Simulation summary

Compound & Symmetry & Case & Functional & Remark & Result \\
\hline
Cd$_{3}$Br$_{4}$Cl$_{2}$ & No. 2 & -1.2% isotropic strain within the (100) plane & r2SCAN+D3(BJ) & - & strain-induced change in total energy 1.967 meV per atom; average in-plane stress (σ$_{xx}$ + σ$_{yy}$)/2 (tensile > 0) -0.807 GPa \\
As$_{2}$Sb$_{2}$SeTe$_{5}$ & No. 6 & ε$_{biax}$ = +1% in the (001) plane, all other strains zero & SevenNet-0+D3(BJ) (machine-learned potential) & - & strain-induced change in total energy 1.596 meV per atom; average in-plane stress (σ$_{xx}$ + σ$_{yy}$)/2 (tensile > 0) 0.866 GPa \\
Sn2GeC & P-4m2 & -1% biaxial strain in the (001) plane & PET-OMat-S (machine-learned potential) & - & strain-induced change in total energy 1.090 meV per atom; average in-plane stress (σ$_{xx}$ + σ$_{yy}$)/2 (tensile > 0) -0.793 GPa \\
wurtzite BeTe & No. 186 & +0.75% isotropic strain within the (0001) plane & RPBE & - & strain-induced change in total energy 0.842 meV per atom; average in-plane stress (σ$_{xx}$ + σ$_{yy}$)/2 (tensile > 0) 0.966 GPa \\
sigma-Ni2P2O7 & P21/c & -2% biaxial strain in the (001) plane & PET-OMat-S (machine-learned potential) & not the ground state & strain-induced change in total energy 5.300 meV per atom; average in-plane stress (σ$_{xx}$ + σ$_{yy}$)/2 (tensile > 0) -4.134 GPa \\
ScInAl$_{2}$N$_{4}$ & No. 6 & +3.6% uniaxial deformation along [010] & PET-OMat-S (machine-learned potential) & - & strain-induced change in total energy 9.931 meV per atom; axial stress under uniaxial loading (tensile positive) 6.777 GPa \\
CdZrCSe & No. 156 & -1% uniaxial deformation along [0001] & DFT-LDA & - & strain-induced change in total energy 0.560 meV per atom; axial stress under uniaxial loading (tensile positive) -0.856 GPa \\
W$_{3}$MoO$_{12}$ & No. 25 & -2.4% uniaxial deformation along [010] & PET-OMAD-S (machine-learned potential) & - & strain-induced change in total energy 5.056 meV per atom; axial stress under uniaxial loading (tensile positive) -4.815 GPa \\
Ni3Cu3Sn2 & Pmm2 & +3% biaxial strain in the (100) plane & PET-OMat-S (machine-learned potential) & - & strain-induced change in total energy 14.20 meV per atom; average in-plane stress (σ$_{xx}$ + σ$_{yy}$)/2 (tensile > 0) 5.022 GPa \\
TlBiMo$_{2}$O$_{6}$ & No. 25 & -3% isotropic strain within the (100) plane & r2SCAN+rVV10 & doubtful & strain-induced change in total energy 30.76 meV per atom \\
TaNbP2 & P-6m2 & +0.75% biaxial strain in the (0001) plane & PET-OMat-S (machine-learned potential) & - & strain-induced change in total energy 1.858 meV per atom; average in-plane stress (σ$_{xx}$ + σ$_{yy}$)/2 (tensile > 0) 2.458 GPa \\
Sn$_{5}$Ge$_{11}$ & No. 6 & ε$_{biax}$ = +1.6% in the (001) plane, all other strains zero & DFT (PBEsol) & - & strain-induced change in total energy 5.271 meV per atom; average in-plane stress (σ$_{xx}$ + σ$_{yy}$)/2 (tensile > 0) 2.094 GPa \\
SnGe2SiO8 & Pmmm & +1.5% biaxial strain in the (001) plane, other dimensions held & rigid-ion Morse (force field) & - & strain-induced change in total energy 9.555 meV per atom; average in-plane stress (σ$_{xx}$ + σ$_{yy}$)/2 (tensile > 0) 10.06 GPa \\
ZrSnSe4 & P-3m1 & -2% biaxial strain in the (0001) plane & PBE+D3(BJ) & - & strain-induced change in total energy 8.954 meV per atom; average in-plane stress (σ$_{xx}$ + σ$_{yy}$)/2 (tensile > 0) -2.729 GPa \\
RbSn$_{2}$P$_{3}$O$_{12}$ & No. 148 & +1.6% uniaxial deformation along [0001] & r2SCAN meta-GGA & - & strain-induced change in total energy 1.323 meV per atom; axial stress under uniaxial loading (tensile positive) 2.137 GPa \\
InGa$_{3}$Se$_{2}$S$_{2}$ & No. 156 & -0.75% isotropic strain within the (0001) plane & PBE+D4 & - & strain-induced change in total energy 0.997 meV per atom; average in-plane stress (σ$_{xx}$ + σ$_{yy}$)/2 (tensile > 0) -0.879 GPa \\
Li$_{2}$CoGeO$_{4}$ & No. 10 & -1% uniaxial deformation along [010] & PET-OMat-S (machine-learned potential) & - & strain-induced change in total energy 0.753 meV per atom; axial stress under uniaxial loading (tensile positive) -2.689 GPa \\
Mn$_{5}$NiSnGe & No. 38 & -0.5% uniaxial deformation along [001] & MACE-MPA-0 (machine-learned potential) & - & strain-induced change in total energy 0.144 meV per atom; axial stress under uniaxial loading (tensile positive) -0.692 GPa \\
BaSrHfZrO$_{6}$ & No. 166 & +2% strain along the [1$\bar{1}$00] axis, no transverse cell relaxation & DFT (PBEsol) & - & strain-induced change in total energy 4.801 meV per atom; axial stress under uniaxial loading (tensile positive) 5.626 GPa \\
Cd$_{5}$Hg$_{2}$SeTe$_{6}$ & No. 44 & +2% isotropic strain within the (001) plane & PET-OMAD-S+D3(BJ) (machine-learned potential) & - & strain-induced change in total energy 2.441 meV per atom; average in-plane stress (σ$_{xx}$ + σ$_{yy}$)/2 (tensile > 0) 0.607 GPa \\
layered lithium cobaltate & R-3m & -1.5% biaxial strain in (11-20), no Poisson relaxation & DFT (PBEsol) & - & strain-induced change in total energy 4.808 meV per atom; average in-plane stress (σ$_{xx}$ + σ$_{yy}$)/2 (tensile > 0) -6.039 GPa \\
Ag2S & Cmcm & -1.5% biaxial strain in the (001) plane, other dimensions held & RPBE & - & strain-induced change in total energy 2.817 meV per atom; average in-plane stress (σ$_{xx}$ + σ$_{yy}$)/2 (tensile > 0) -1.488 GPa \\
SnGeGaSb3Te8 & Pm & +2.4% uniaxial strain along [010] & PBE+D3(BJ) & doubtful & strain-induced change in total energy 1.957 meV per atom \\
cubic double perovskite Cs$_{2}$InSbBr$_{6}$ & - & ε$_{biax}$ = -3% in the (111) plane, all other strains zero & DFT (PBEsol) & - & strain-induced change in total energy 9.930 meV per atom; average in-plane stress (σ$_{xx}$ + σ$_{yy}$)/2 (tensile > 0) -1.470 GPa \\
CuAu-type GaInAs$_{2}$ & - & +0.5% isotropic strain within the (001) plane & DFT-LDA & - & strain-induced change in total energy 0.364 meV per atom; average in-plane stress (σ$_{xx}$ + σ$_{yy}$)/2 (tensile > 0) 0.467 GPa \\
GeO2 & C2/c & +1% biaxial strain in the (001) plane & DFT (PBEsol) & - & strain-induced change in total energy 0.353 meV per atom; average in-plane stress (σ$_{xx}$ + σ$_{yy}$)/2 (tensile > 0) 0.687 GPa \\
SbNbN$_{2}$Cl$_{2}$ & No. 160 & +2.25% shear, axes [1$\bar{1}$00] and [0001] & optB88-vdW & - & strain-induced change in total energy 0.368 meV per atom; shear component of the stress tensor 0.302 GPa \\
BiCl3 & - & sheet, -1.2% biaxial strain in its plane & PBEsol+D3 & - & strain-induced change in total energy 1.682 meV per atom; avg. in-plane σ$_{2D}$ (tension > 0) -0.190 N/m \\
InAlN$_{2}$ & No. 156 & +0.5% isotropic strain within the (0001) plane & revPBE & - & strain-induced change in total energy 0.590 meV per atom; average in-plane stress (σ$_{xx}$ + σ$_{yy}$)/2 (tensile > 0) 1.377 GPa \\
CoCuAl$_{2}$ & No. 123 & +3% uniaxial deformation along [001] & MACE-MPA-0 (machine-learned potential) & - & strain-induced change in total energy 2.778 meV per atom; axial stress under uniaxial loading (tensile positive) 2.276 GPa \\
YScIn2N4 & Pmm2 & +1.6% uniaxial strain along [100] & DFT (PBE) & - & strain-induced change in total energy 2.774 meV per atom; axial stress under uniaxial loading (tensile positive) 4.356 GPa \\
Si$_{2}$GeSn & No. 51 & +0.8% uniaxial deformation along [100] & SevenNet-0 (machine-learned potential) & - & strain-induced change in total energy 0.268 meV per atom; axial stress under uniaxial loading (tensile positive) 0.446 GPa \\